At the ωB97M-V/SMD//B3LYP-D4 level, the first transition state in the aqueous cleavage of the Sn-O bond of SnF3-OSi(OH)3 (a cluster model of a silicate of Sn) by HF with H3O⁺ (3 further explicit waters, etchant at 1 mol/L, its parts already together, a path on which the metal first binds the new group; at this point: Sn-F forms and H transfer) shows a Wiberg index of the scissile Sn–O bond to the leaving group of 0.57, an IAO charge on the central Sn atom of 2.08 e, a leaving-oxygen IAO charge of -1.03 e and a Wiberg index for the partially formed Sn-F bond of 0.23.

According to HSE06 on r²SCAN geometries, an O atom (bonded to 3 Ga; 2.37 Å from the defect) at an O vacancy holding one H (charge -1; as H on metal; the missing O was bonded to 3 Ga; nearest metals Ga at 1.5 Å, Ga at 1.7 Å, Ga at 2.0 Å, Ga at 3.1 Å and Ga at 3.3 Å) in glassy Ga$_{2}$O$_{3}$ (remark: such values missed their lab check; a learned potential made the glass; metals trap two of the electrons) has a ¹⁷O NMR quadrupolar coupling parameter C_Q of 5.92 MHz.